First-principles data

Re_Ru substitutional defect in amorphous Ru50Ti50, site-averaged | RPBE on r2SCAN geometries (remark: the same calculation in r2SCAN missed its lab check; a learned potential made the glass; sites were chosen for an easy hop of the host's atom) | Q − Q_self for the vacancy hop, with Ru as the self-diffusing atom (barrier difference less binding) 0.07 eV
Be_Ru substitutional defect in amorphous Ru80P20, site-averaged | RPBE on r2SCAN geometries (remark: the same calculation in r2SCAN missed its lab check; a learned potential made the glass; some hops end in hardly any well; sites were chosen for an easy hop of the host's atom) | Q − Q_self for the vacancy hop, with Ru as the self-diffusing atom (barrier difference less binding) -0.51 eV